Simulation summary

crystal  space group  system  theory  remark  result
As2Ru3SiY3  P-62m, No. 189  -  DFT-r2SCAN  -  density 7.68 g/cm³; cohesive energy 5.71 eV/atom; states at Fermi level 0.211 per eV per atom
F6Li2Pd  P-31m, No. 162  -  DFT-HSE06  -  calculated band gap 4.04 eV
CsF2Tl  Fm-3m, No. 225  -  r²SCAN+rVV10  -  lowest optical vibration 40 cm⁻¹; width of negative permittivity between 30 and 330 cm⁻¹ 177 cm⁻¹
MgSnTe2  P4/mmm, No. 123  -  vdW-DF-cx  -  net moment 0.00 μB/atom
AlCu3In2  P6/mmm, No. 191  -  DFT-PBEsol  -  phonon-limited resistivity at 300 K along the best direction 6.49 μΩ cm; ratio of the highest to the lowest resistivity by direction 1.71; phonon-limited resistivity at 77 K by Ziman's formula 1.57 μΩ cm; rise of the phonon-limited resistivity with temperature at 300 K 0.356 % per K; Drude lifetime of the electrons at 300 K 13.8 fs; plasma energy in PBEsol 6.28 eV
Hf2PdTa5  P4/mmm, No. 123  -  DFT-r2SCAN  -  volume 18.4 Å³/atom
ClCsF4Pb2  P4mm, No. 99  -  r²SCAN+rVV10  without LO-TO splitting  top optical phonon 340 cm-1
AsCa3Cl3  Pm-3m, No. 221  -  the Bethe-Salpeter equation (on r²SCAN's bands)  -  binding energy of the lowest singlet exciton by the Bethe-Salpeter equation 0.304 eV; height of the lowest singlet exciton above the lowest triplet 113.0 meV
Al3Ca2Si  R-3m, No. 166  wavelength: 633, thickness: 10  DFT-PBEsol  -  redness a* less yellowness b* -3
GaS3Y  R3m, No. 160  -  r²SCAN+rVV10  -  mean electron mass within the layers 0.20 mₑ
thallium bismuth disulfide  Fd-3m, No. 227  -  DFT-r2SCAN  -  density 7.34 g/cm³; cohesive energy 3.04 eV/atom
GeO3Ti  R-3, No. 148  -  DFT-r2SCAN  -  calculated Kane energy of the transition across the least direct gap 0.68 eV
Cs3Tl5  C2/c, No. 15  -  r²SCAN+rVV10  -  density 6.97 g/cm³; energy above competing phases 39 meV/atom; cohesive energy 1.93 eV/atom; states at Fermi level 0.28 per eV per atom
CaThAs2  R-3m  -  DFT-HSE06  -  static permittivity 26.9
Br2Mg9Se8  R-3m, No. 166  -  DD-RSH-CAM with spin-orbit coupling  -  calculated excess of the least direct gap over the band gap by DD-RSH-CAM 0.73 eV
Lu2O5Zr  I-4m2, No. 119  -  DFT-HSE06  -  calculated least direct gap 4.53 eV